Calculated properties

According to PBEsol on HSE06 geometries, iron incorporated on the aluminum sublattice in alpha-Al2O3 (charge state +2, total spin 3/2, approximate point group C3) has a total spin population on the Al atoms of 0.04 electrons, a total spin population on the Fe atoms of 2.23 electrons and a total spin population on the O atoms of 0.72 electrons.